DFT results

formula & case & method & remark & Si–O distance for the scissile bond (attacked to departing atom) [angstrom] & Si(attacked)–H(attacking, from the molecule) distance [angstrom] & H···H distance (attacking atom of the molecule to transferred atom) [angstrom] & distance d(O–H) between the leaving and transferred atoms [angstrom] \\
\hline
non-crystalline Zn$_2$SiO$_4$ & reaction Si-O + H2 → Si-H + H-O of one molecule with one Si-O bond, one low-TS site: 1.6 Å Si–O bond, target Si with 4 O nearest neighbours, departing O with 1 Si and 1 Zn nearest neighbours at an angle of 109° to the bond, at the saddle point & r2SCAN+rVV10 & a learned potential made the glass; reducing the cations instead may be far more favourable; the highest of 2 saddles; a higher saddle may lie on the way & 1.77 & 1.79 & 2.04 & 1.01 \\